Calculated properties

## hafnium zirconate (HfZrO4) [Pc, #7], complex formed by a substitutional Ta impurity at the Hf site and a substitutional Y impurity at the Hf site, polar orthorhombic, layer-by-layer Hf/Zr ordering on (001), defect charge +1, total spin 1/2, defect point group ≈ C1
PBEsol on HSE06 geometries results
remark: a lower, rearranged state exists
total hafnium spin population: -0.02 electrons
total oxygen spin population: 1.03 electrons
total tantalum spin population: 0.00 electrons
total yttrium spin population: 0.00 electrons
total zirconium spin population: -0.01 electrons

## HfO2 [Pca21], Ta on Hf's site, charge -1, spin 1, about C1 symmetry
DD-PBE0 on HSE06 geometries results
remark: the electron may be partly the host's own
total hafnium spin population: 0.18 electrons
total oxygen spin population: 0.51 electrons
total tantalum spin population: 1.31 electrons